Computed values

At the r2SCAN+rVV10 level, BeBa$_{2}$As$_{2}$ [Ibam, orthorhombic] shows a first-neighbor distance r(Be–As) of 2.42 Å and a first-neighbor distance r(Ba–Be) of 3.18 Å.

According to r2SCAN + SOC, Y$_{2}$BaS$_{4}$ [Pnma, orthorhombic] has a SOC-induced valence-band spin splitting of 0.00 meV, a valence-band spin-splitting constant of 0.00 eV Å, a conduction-band spin splitting Δ$_{c}$ of 0.00 meV and a conduction-band spin-splitting coefficient α of 0.00 eV Å.

At the r2SCAN+rVV10 level, AgBaAs [I4$_{1}$md, tetragonal] shows a per-atom electron population of the occupied Ba(5p) states of 6.0, a normalized first moment of the occupied Ba 5p projected density of states about the VBM of -13.45 eV, a per-atom electron population of the occupied Ag(4d) states of 9.8, a normalized first moment of the occupied Ag 4d projected density of states about the VBM of -4.82 eV, a per-atom electron population of the occupied As(4s) states of 1.8 and a normalized first moment of the occupied As 4s projected density of states about the VBM of -10.25 eV.

According to r2SCAN, Al$_{11}$IrY [C2/m, monoclinic] has a NN Al–Al separation of 2.58 Å, a first-neighbor distance r(Ir–Al) of 2.58 Å and a first-neighbor distance r(Y–Al) of 3.24 Å.